Simulation summary

r2SCAN+rVV10 gives Ba2NpTiS6 (Fm-3m) a magnitude of the spin contribution to the neptunium magnetic moment in the presence of SOC of 2.60 μ_B and a total m_s (with SOC) of 2.85 μB per formula unit. r2SCAN+rVV10 gives ZnPt3O8 (R-3m) a magnitude of the spin contribution to the platinum magnetic moment in the presence of SOC of 0.17 μ_B and a total m_s (with SOC) of 1.88 μB per formula unit. r2SCAN+rVV10 gives K3SbCl7 (Cm) a magnitude of the spin contribution to the antimony magnetic moment in the presence of SOC of 0.18 μ_B. r2SCAN gives Hf2ZrCo2 (P4/mbm) a magnitude of the spin contribution to the cobalt magnetic moment in the presence of SOC of 1.07 μ_B. r2SCAN predicts that Y5Co2Ir (I4/mcm) has a magnitude of the spin contribution to the cobalt magnetic moment in the presence of SOC of 1.15 μ_B. r2SCAN predicts that La3Co4Sn4 (C2/m) has a magnitude of the spin contribution to the cobalt magnetic moment in the presence of SOC of 1.70 μ_B. r2SCAN+rVV10 predicts that K4Ce3PuSe8 (R-3m) has a magnitude of the spin contribution to the cerium magnetic moment in the presence of SOC of 1.00 μ_B and a magnitude of the spin contribution to the plutonium magnetic moment in the presence of SOC of 4.66 μ_B. r2SCAN predicts that FeNiPt (Cc) has a magnitude of the spin contribution to the iron magnetic moment in the presence of SOC of 3.25 μ_B, a magnitude of the spin contribution to the nickel magnetic moment in the presence of SOC of 0.75 μ_B, a magnitude of the spin contribution to the platinum magnetic moment in the presence of SOC of 0.37 μ_B and a total m_s (with SOC) of 4.18 μB per formula unit. r2SCAN+U predicts that MnHfSb2O8 (Cmmm) has a magnitude of the spin contribution to the manganese magnetic moment in the presence of SOC of 4.22 μ_B. r2SCAN predicts that Ta2VMn (P4/mmm) has a magnitude of the spin contribution to the vanadium magnetic moment in the presence of SOC of 0.85 μ_B and a magnitude of the spin contribution to the manganese magnetic moment in the presence of SOC of 0.40 μ_B. r2SCAN+rVV10 predicts that Cs3Cu2NpCl9 (C2/m) has a magnitude of the spin contribution to the copper magnetic moment in the presence of SOC of 0.18 μ_B and a magnitude of the spin contribution to the neptunium magnetic moment in the presence of SOC of 3.15 μ_B. r2SCAN+U gives EuMnFeCmO6 (F-43m) a magnitude of the spin contribution to the europium magnetic moment in the presence of SOC of 6.56 μ_B, a magnitude of the spin contribution to the manganese magnetic moment in the presence of SOC of 2.67 μ_B, a magnitude of the spin contribution to the iron magnetic moment in the presence of SOC of 3.79 μ_B, a Cm-site μ_spin magnitude (incl. SO coupling) of 6.53 μ_B and a total m_s (with SOC) of 7.88 μB per formula unit. r2SCAN predicts that Li2PbNpS4 (P2/m) has a magnitude of the spin contribution to the neptunium magnetic moment in the presence of SOC of 2.79 μ_B. r2SCAN+rVV10 predicts that Cs4Ca3PuCl12 (Im-3m) has a magnitude of the spin contribution to the plutonium magnetic moment in the presence of SOC of 5.20 μ_B and a total m_s (with SOC) of 5.86 μB per formula unit. r2SCAN predicts that Mn2NiPt9 (P4/mmm) has a magnitude of the spin contribution to the manganese magnetic moment in the presence of SOC of 4.05 μ_B, a magnitude of the spin contribution to the nickel magnetic moment in the presence of SOC of 0.90 μ_B, a magnitude of the spin contribution to the platinum magnetic moment in the presence of SOC of 0.17 μ_B and a total m_s (with SOC) of 10.38 μB per formula unit. r2SCAN predicts that NiRuRhIr (R3m) has a magnitude of the spin contribution to the nickel magnetic moment in the presence of SOC of 0.65 μ_B and a magnitude of the spin contribution to the rhodium magnetic moment in the presence of SOC of 0.20 μ_B. r2SCAN+rVV10 predicts that HgIn2PaI6 (R3) has a magnitude of the spin contribution to the protactinium magnetic moment in the presence of SOC of 0.95 μ_B and a total m_s (with SOC) of 0.94 μB per formula unit. r2SCAN+rVV10 predicts that CrNb2Te6 (C2/m) has a magnitude of the spin contribution to the chromium magnetic moment in the presence of SOC of 3.09 μ_B and a magnitude of the spin contribution to the niobium magnetic moment in the presence of SOC of 0.56 μ_B. r2SCAN gives NbNiIr2 (P4/mmm) a magnitude of the spin contribution to the nickel magnetic moment in the presence of SOC of 0.46 μ_B, a magnitude of the spin contribution to the iridium magnetic moment in the presence of SOC of 0.19 μ_B and a total m_s (with SOC) of 0.69 μB per formula unit. r2SCAN predicts that La6AmO12 (R-3) has a magnitude of the spin contribution to the americium magnetic moment in the presence of SOC of 3.07 μ_B. r2SCAN predicts that Ce2WN4 (I4/mmm) has a magnitude of the spin contribution to the cerium magnetic moment in the presence of SOC of 0.57 μ_B. r2SCAN gives RbCu2SnF8 (P-1) a magnitude of the spin contribution to the copper magnetic moment in the presence of SOC of 0.42 μ_B and a total m_s (with SOC) of 0.99 μB per formula unit. r2SCAN predicts that PuPd2Au4 (I4/mmm) has a magnitude of the spin contribution to the plutonium magnetic moment in the presence of SOC of 4.79 μ_B. r2SCAN+rVV10 gives Rb2CeSnTe4 (P2/m) a magnitude of the spin contribution to the cerium magnetic moment in the presence of SOC of 0.74 μ_B and a total m_s (with SOC) of 0.48 μB per formula unit.